Calculated properties

At the r²SCAN+rVV10 level, MoTeSe (space group P63mc) shows an effective mass of electrons of 0.59 m_e.
According to DFT-r2SCAN, SrMgGe (space group Pnma) has a bulk modulus divided by modulus of rigidity of 1.26, a longitudinal sound velocity of 4.76 km/s, a shear sound velocity of 2.96 km/s, a mean acoustic wave velocity of 3.26 km/s, a T_D of 329 K and a κ_L,min of 0.68 W/(m K).
At the DFT-r2SCAN level, WFeCo₂ (space group Fm3̄m) shows an abs(m_spin) on Fe (SOC) of 3.10 μ_B, an abs(m_spin) on Co (SOC) of 1.70 μ_B and a total spin mag. moment incl. SO coupling of 6.31 μB per formula unit.
According to DFT-r2SCAN, Ba₂Zn₅In₃ (space group P4̄m2) has a worst-axis resistivity scaling figure of merit ρ_0 × λ of 29.4 ×10⁻¹⁶ Ω m² and a spin polarization P of the electric current of 12 %.